Computed values

- clean (1̄11)-oriented monoclinic HfO₂ surface, Zr atom (bonded to 3 N and 5 C, and to 2 O of the surface) of intact adsorbed ZrCp(NMe2)3, surface concentration Γ = 0.76 nm⁻²: r2SCAN+rVV10 height h above the top non-H atom of the adsorbate-free slab 1.8 Å